DFT results

[r²SCAN] BiTi6S8 [P-6]: formation energy per atom = -1.45 eV atom⁻¹